First-principles data

According to r²SCAN+U, GdMoO3 (Pnma) has a formation energy of -2.92 eV atom⁻¹.